DFT results

The (112̄0) surface of Mg₄Pt₂InAl [P6̄m2, No. 187] (11.2 Å thick) was studied in SG4 (remark: doubtful: it includes the strain energy of another functional's geometry), where its E_surf equals 1.23 J/m2.